Calculated properties

Compound; Symmetry; Case; Functional; Remark; Result
tetragonal MgPdZn2; P4/mmm, No. 123; -; HISS; -; volume 15.2 A^3/atom
TaCoNiCu; Pmmm; on the lattice of TaRuNiCu; PET-OMat-S (machine-learned potential); -; lowest zone-center optical phonon frequency (negative if imaginary) 102.5 cm^-1
trigonal Ga2BP3; P3m1, No. 156; -; hybrid DFT (HSE06); -; calculated energy band gap 1.63 eV
orthorhombic BeCdSeTe; Pmm2, No. 25; -; DFT (PBEsol); -; lowest zone-center optical phonon frequency (negative if imaginary) 64.05 cm^-1
orthorhombic In3AlP3As; Pmm2, No. 25; -; hybrid DFT (HSE06); without LO-TO splitting; highest Γ-point phonon frequency 399 cm^-1
tetragonal MoGeP; P4/nmm, No. 129; -; DFT (LDA); -; N(E) within ~0.2 eV of E_F 0.778 states/eV per atom
Pd2PtCu; P4/mmm; on the lattice of Pd2PtAu; DFT (r2SCAN); -; "N(E) within ~0.2 eV of E_F 1.477 states/eV per atom; ⟨v_F⟩ 2.580 10⁵ m/s"
La5YAu4Ga2; I4mm; -; DFT (r2SCAN); without LO-TO splitting; highest Γ-point phonon frequency 156 cm^-1
hexagonal HfAg2; P6/mmm, No. 191; -; DFT (PBEsol); -; "elastic tensor component C13 68.64 GPa; elastic tensor component C33 233.8 GPa; elastic tensor component C44 31.71 GPa; isotropic Poisson ratio (VRH) 0.334; longitudinal wave speed c_L in a polycrystal 4.014 km/s; aggregate shear-wave velocity V_S 2.003 km/s"
trigonal SrIrRhS6; P312, No. 149; -; MACE-MPA-0 (machine-learned potential); -; "elastic tensor component C44 16.51 GPa; isotropic Poisson ratio (VRH) 0.382; longitudinal wave speed c_L in a polycrystal 3.617 km/s; aggregate shear-wave velocity V_S 1.583 km/s; elastic-constant Debye temperature T_D 193.1 K"
cubic Pt6AuBi; Fm-3m, No. 225; -; PET-OMat-S (machine-learned potential); -; volume 17.0 A^3/atom
orthorhombic K2Li2TiTe4; C222, No. 21; -; r2SCAN+D3(BJ)-ATM; -; lowest zone-center optical phonon frequency (negative if imaginary) 29.93 cm^-1
tetragonal CuScS2; I-42d, No. 122; [001]–[110] shear strain: +1.12%; DFT (PBEsol); -; static k value 11.5
rhombohedral Zn2HgO3; R-3m, No. 166; -; DFT (PBEsol); doubtful: two programs disagree under PBEsol; calculated min. direct gap 0.592 eV
Sc3RuGa3Ge2; P-62m; -; DFT (PBEsol); -; ρ(300 K) 47.8 micro-ohm cm
tetragonal NbNi2Zn3; P4/mmm, No. 123; -; DFT (PBEsol); -; enthalpy of formation -0.19 eV/atom
tetragonal MoAl3; P4/mmm, No. 123; -; DFT (r2SCAN); -; "density 4.729 g/cm3; average nearest-neighbor distance 2.743 angstrom; unit-cell edge length a 2.743 angstrom; lattice constant c 8.257 angstrom; ⟨d⟩ from the Mo site to its 12 NNs 2.783 angstrom"
monoclinic Ti3Mo2WB6; C2, No. 5; -; MS0; -; N(E) within ~0.4 eV of E_F 0.215 states/eV per atom
cubic ErPtBi; F-43m, No. 216; +1% (001) biaxial strain; hybrid DFT (HSE06); -; "N(E) within ~0.2 eV of E_F 0.031 states/eV per atom; spin polarisation near the Fermi level -7.32 %; largest local magnetic moment (spin contribution) 3.022 μ_B"
rhombohedral Ga7P4As3; R3m, No. 160; cell parameters taken from Al7P4As3; DFT (r2SCAN); without LO-TO splitting; highest Γ-point phonon frequency 378 cm^-1
cubic V6IrGa; Pm-3, No. 200; -; r2SCAN-L; -; volume 13.5 A^3/atom
tetragonal NbCo; P4/mmm, No. 123; -; DFT (PBEsol); -; "N(E) within ~0.4 eV of E_F 1.107 states/eV per atom; highest zone-center phonon frequency of the computed cell 278.7 cm^-1"
orthorhombic CdZn3Se3Te; Pmm2, No. 25; -; DFT (r2SCAN); -; lowest zone-center optical phonon frequency (negative if imaginary) 45.42 cm^-1
rhombohedral CaPdSb2O6; R3, No. 146; cell parameters taken from CaPdBi2O6; DFT (PBEsol); -; lowest zone-center optical phonon frequency (negative if imaginary) 89.03 cm^-1
orthorhombic Zr2TiGeO8; Pmmm, No. 47; -; r2SCAN+SOC; doubtful: the cell and its end members may not have kept one structure; mixing enthalpy with respect to Pmmm Zr3GeO8 and Pmmm Ti3GeO8 49.08 meV/atom
tetragonal HgBe4S5; I-4m2, No. 119; ε_[110] = -3%, uniaxial; PBE0; -; calculated energy band gap 3.76 eV
monoclinic Ga2Se2Te; C2/m, No. 12; -; HSE12s; -; N(E) within ~0.4 eV of E_F 0.314 states/eV per atom
rhombohedral Cs5CuSbAs; R3m, No. 160; -; DFT (PBEsol); -; conduction-band effective mass 0.21 m_e
triclinic SbAs3O4F4; P1, No. 1; -; rVV10; -; volume 16.8 A^3/atom
YZnNiPb2; I-4m2; -; DFT (PBEsol); -; volume 21.7 A^3/atom
rhombohedral ordered Cd0.6Hg0.4S; R3m, No. 160; -; SevenNet-l3i5+D3(BJ) (machine-learned potential); -; lowest zone-center optical phonon frequency (negative if imaginary) 18.89 cm^-1
orthorhombic Ta5Mo3; Cmmm, No. 65; -; SevenNet-0 (machine-learned potential); without LO-TO splitting; highest Γ-point phonon frequency 156 cm^-1